Simulation summary

- Nb1 Se1 Te1 in R3m, rhombohedral, 2D form, 1 layer: r²SCAN+D3(BJ) average DOS within approximately ±0.2 eV of the Fermi level 0.991 states/eV per atom
- Ga1 Sc2 Te1 in Cmcm, orthorhombic: DFT-PBEsol average DOS within approximately ±0.2 eV of the Fermi level 0.690 states/eV per atom
- C3 Ta2 Y2(0 0 1) surface in C2/m, monoclinic, 16.3 Å film: DFT-r2SCAN average DOS within approximately ±0.2 eV of the Fermi level 0.434 states/eV per atom
- tetragonal Ba2CaReO6: r²SCAN+SOC average DOS within approximately ±0.2 eV of the Fermi level 0.496 states/eV per atom
- Hf3 Si2(1 0 1) surface in P4/mbm, tetragonal, 9.6 Å film: r²SCAN+SOC average DOS within approximately ±0.2 eV of the Fermi level 0.736 states/eV per atom
- Ge1 Rh2, (100)-oriented slab, about 11 Å thick, with Ir for the outermost Rh: DFT-HSE06 average DOS within approximately ±0.2 eV of the Fermi level 0.498 states/eV per atom
- Pd1 Ta5(1 1 0) surface in P4/mmm, tetragonal, 7.0 Å film: DFT-HSE06 average DOS within approximately ±0.2 eV of the Fermi level 0.871 states/eV per atom
- HfZr2TiN2 in Amm2, (010) surface, 3.8 Å film: DFT-PBEsol average DOS within approximately ±0.2 eV of the Fermi level 0.904 states/eV per atom
- Ta2CN in Cmc21, (110) surface, 12.4 Å film: WC average DOS within approximately ±0.2 eV of the Fermi level 0.475 states/eV per atom
- Ge4 Ir1 Pt1, (110)-oriented slab, about 8 Å thick: DFT-HSE06 (remark: doubtful) average DOS within approximately ±0.2 eV of the Fermi level 0.345 states/eV per atom
- Ag1 Pd2 Sb1(1 1 0) surface in Fm-3m, cubic, 4.6 Å film: r²SCAN+SOC average DOS within approximately ±0.2 eV of the Fermi level 0.457 states/eV per atom
- CaMgNi2In4 in Amm2, (010) surface, 10.5 Å film: r²SCAN+rVV10 (remark: doubtful) average DOS within approximately ±0.2 eV of the Fermi level 0.501 states/eV per atom